1. low-density amorphous InGaZnO4 (4.75 g/cm³), O atom (bonded to 1 Ga and 2 Zn; 3.82 Å from the defect) at interstitial H (charge -1; as a hydroxyl; nearest metals Ga at 2.3 Å, Zn at 2.4 Å, In at 2.6 Å, Zn at 2.9 Å and In at 3.0 Å): HSE06 on r2SCAN geometries (remark: such values missed their lab check; a learned potential made the glass; metals trap two of the electrons, and in HSE06 such forms are almost never as stable as charge +1) quadrupole coupling C_Q of ¹⁷O 4.76 MHz